Computed values

## GaSe, sheet
PBE+D3(BJ) results
calculated energy gap: 1.98 eV

## ScGaO₃ (space group R32)
DFT (PBE) results
calculated energy gap: 3.71 eV

## LaLuAl₂O₆ (space group R32)
HSE06@PBE results
calculated energy gap: 7.34 eV

## Ga₃PO₇ (space group R3m)
HSE06 hybrid DFT results
calculated energy gap: 5.36 eV